First-principles data

| Crystal | System | Method | Remark | Result |
|---|---|---|---|---|
| InGaZnO<sub>4</sub> quenched into the amorphous state at 3 K ps⁻¹ | O atom (bonded to 2 In and 1 Ga; to 2 In, 1 Ga and 1 Zn without the defect; 2.74 Å from the defect) at an O vacancy holding one H (charge +1; as H on metal; the missing O was bonded to 2 In and 2 Zn; nearest metals Zn at 1.9 Å, In at 2.0 Å, Zn at 2.3 Å, In at 2.4 Å and Ga at 3.4 Å) | r2SCAN | not checked against measurements; a learned potential made the glass; without the cell's charged background, about 0.2 eV higher per unit of positive charge; with the core hole its sign may differ | initial-state O 1s core-level binding energy shift relative to the O average in the defect-free film 0.43 eV; defect-induced initial-state shift in the O 1s binding energy of the same atom 0.27 eV |
| F-covered Si(100)-p(2×1) with all dimers doubly occupied (one F per dimer Si) | Cl atom (bonded to Si of the surface) of reacted ClF3 (split into Cl (on Si) and 3 × F (on Si)), coverage 0.85 per nm² | PBEsol ΔSCF on r2SCAN+rVV10 geometries | not checked against measurements; other products may be lower | ΔE<sub>B</sub>(Cl 2p3/2) relative to Cl bound to 3 F in ClF<sub>3</sub>(g) -6.91 eV |
| Ge(111) with a monolayer of H (one on each outermost Ge atom) | etch step (*Ge)3Ge• + BCl3(g) → (*Ge)3GeCl + BCl2(g) (the dangling bond taking Cl from BCl3), 1.25 nm² cell | HSE06-D3(BJ)//r2SCAN+rVV10 | its k-points omit Γ, so the gap may be too wide | calculated pre-reaction bandgap of the thin slab with surface states 0.88 eV; slab valence band maximum (VBM) including surface states, relative to vacuum, before reaction -4.88 eV; E<sub>LUMO</sub> − E<sub>vac</sub> of the slab before reaction -4.00 eV; calculated E<sub>g</sub> (thin slab with surface states, after the step, any gaseous product desorbed) 1.82 eV; highest occupied energy level of the slab relative to vacuum after the reaction step and removal of any gaseous product -5.18 eV; lowest unoccupied orbital energy ε<sub>LUMO</sub> of the slab relative to E<sub>vac</sub> (post-step, any volatile product removed) -3.36 eV |
| CH<sub>3</sub> on the Al/Sc-terminated (111) surface of Al<sub>3</sub>Sc at an initial I coverage of 5.2 atoms nm⁻² | 1.16 nm² cell | optB88-vdW//rev-vdW-DF2 | the same calculation in rev-vdW-DF2 missed its lab check on clean surfaces | adsorption energy E<sub>ads</sub> (negative = bound) -1.88 eV; adsorption energy relative to that on the clean surface (positive = destabilized) 0.27 eV |